G0W0@ωB97X-D3(BJ)//ωB97X-D3(BJ) gives gaseous CuCl(NMe3) (name: chloro(trimethylamine)copper) (remark: not checked against measurements) a binding energy of the occupied level numbered 13 from the HOMO, degenerate sets counted once of 22.3 eV, a binding energy of the occupied level numbered 14 from the HOMO, degenerate sets counted once of 24.3 eV and a binding energy of the occupied level numbered 15 from the HOMO, degenerate sets counted once of 30.2 eV.
HSE06 predicts that lutetium incorporated on the hafnium sublattice complexed with tantalum incorporated on the hafnium sublattice in m-HfO₂ (charge +1, spin 1/2, about C1 symmetry, nucleus: Hf with 7 O at 2.03 to 2.29 Å, 2.14 Å from the atom with the most spin) has a local spin population from Voronoi analysis of -0.014 electrons, a spin-up minus spin-down s occupation in the atom's PAW sphere of -0.001 electrons, a p-projected spin magnetization within the atom's PAW sphere of -0.001 electrons and a d contribution to the site's PAW-sphere spin magnetisation of -0.014 electrons.
HSE06-D3(BJ)//r²SCAN+rVV10 with a ωB97M-V cluster correction gives the reaction O-H* + Si2Cl6 → O-Si(SiCl3)Cl2* + HCl (first ligand exchange; SiCl3 = trichlorosilyl) on Si(100)-(2×1), with one OH and one H on each dimer, and every OH on the same side of the row (1.18 nm² cell) (remark: r2SCAN+rVV10 missed its lab check on barriers; a higher saddle may lie on the way; a lower path may exist) an intrinsic activation energy (adsorbed state to transition state) of 0.53 eV, a ΔE‡ relative to separated reactants of -0.24 eV, an Ea,rev (from adsorbed products) of 0.70 eV and an overall ΔE‡ including the desorption step (greatest rise from any state to any that follows it) of 0.53 eV.
HSE06 predicts that nitrogen incorporated on the oxygen sublattice complexed with silicon incorporated on the zirconium sublattice in monoclinic ZrO₂ in P2₁/c (charge +2, spin 1/2, on the O site with 3 Zr at a mean 2.09 Å, about C1 symmetry, nucleus: O with 3 Zr at 2.05 to 2.15 Å, 2.69 Å from the atom with the most spin) has an isotropic hyperfine parameter a for ¹⁷O of -2.92 MHz, a ¹⁷O anisotropic hfi parameter (A∥ − a)/2 of -2.00 MHz, a local spin population from Voronoi analysis of 0.010 electrons and a p-projected spin magnetization within the atom's PAW sphere of 0.008 electrons.